Task: estimate the DFT (r2SCAN) result for Sr3Bi2Al2O3 in R32.
Answer: bulk modulus 47 GPa

Task: estimate the r2SCAN+rVV10 result for Hg4CdTe5 in P3m1.
Answer: formation energy per atom -0.2 eV/atom